Computed values

r²SCAN+rVV10 predicts that β-Si3N4(0001) (6.0 NH2 nm⁻², 6.0 NH nm⁻²) covered with 0.7 nm⁻² of adsorbed HF (1.50 nm² surface cell) (remark: from a provisional projection) has an average F–Si ICOHP of added F bonded to 1 Si of -8.48 eV and an ICOBI-derived mean bond order of F–Si bonds formed by added F having 1 Si in the first coordination shell of 0.61.